1. rhombohedral BiSbTeSe2 (space group R3m, No. 160): a photodiode's simulation (drift-diffusion, with HSE06's gap and AMSET on r2SCAN's bands) photodiode cut-off frequency 6.84 GHz, bandwidth-efficiency product 6.84 GHz, saturation photocurrent density 3802.2 A/cm²